Within r2SCAN, orthorhombic Al2La2Ge [Cmcm, orthorhombic] is found to have a V/N of 25.9 Å^3/atom.